DFT results

crystal, symmetry, case, method, remark, surface energy [J/m²]
ferruccite (NaBF₄), #63, "(001) surface, 10.3 Å film", CHGNet 0.3.0+D3(BJ) (machine-learned potential), -, 0.2
C54 TiSi2, Fddd, "(100) surface, 6.0 Å film", PBEsol, doubtful: it includes the strain energy of another functional's geometry, 2.4
BiAuNi₂, #225, "(110) surface, 6.7 Å film", PBEsol, -, 0.9
FeMoP, #62, "(010) surface, 3.6 Å film", PBEsol, doubtful, 2.9